r²SCAN+rVV10 run on densified SiO2 glass, one H2O molecule, at one cell's lowest site, centred 2.16 Å from the nearest atom of the undisturbed glass, closest contact H to O 1.71 Å, at rest (remark: the glass is a bond-switching model) finished: harmonic vibrational frequency of the guest's highest mode with the glass atoms frozen = 3580 cm^-1, ω_harm of the guest (2nd highest mode, fixed host) = 3350 cm^-1, 3rd highest harmonic frequency of the guest (host atoms fixed) = 1630 cm^-1, guest harm. vib. freq. (4th highest, glass fixed) = 940 cm^-1, guest harm. vib. freq. (5th highest, glass fixed) = 770 cm^-1, guest harm. vib. freq. (6th highest, glass fixed) = 560 cm^-1